DFT results

[PW91] MgSb2O6 (P42/mnm), neutral Sb-on-Mg antisite, 36-atom cell, from the pure elements (remark: doubtful: it includes the strain energy of another functional's geometry): formation energy = 7.81 eV
[rev-vdW-DF2] MoSeTe (P6₃mc, no. 186), sheet, 1 layer (remark: doubtful): electron affinity = 3.66 eV
[WC] ordered Ta₀.₅Nb₀.₅P (Pc, no. 7), (010) surface plane, 4.7 Å film: work function = 4.63 eV
[LAK] Br₂ClCsSr (Pm, no. 6): volume = 40.5 Å³/atom
[DFT-LDA] half-Heusler TiPtGe (F-43m), (110) surface, 10.4 Å film: electron affinity = 4.42 eV
[PET-OMat-S (machine-learned potential)] TaNbN2 (Imm2): shear modulus (Hill average) = 220.6 GPa, Young's modulus (Hill average) = 542.1 GPa
[GGA-PBE] ordered W₀.₂₅Mo₀.₇₅N (P3̄m1, no. 164), neutral point defect V_Mo (site 1 of 2), 32-atom cell: density of states within about 0.4 eV of the Fermi level = 0.391 states/eV per atom
[GGA-PBE] CaO₃Ru (Pnma, no. 62), (100) surface plane, 8.3 Å film: magnetic moment = 0.34 μB/atom